wz-GaN:Sr,Si with 25% Sr and 25% Si as percentages of all cation sites (single-domain, fully relaxed Ga24Sr12Si12N48 supercell, one special quasi-random structure) was studied in DFT (LDA) (remark: not checked against measurements; functionals disagree widely), where its stress-form piezoelectric constant (e33) equals 0.65 C/m2.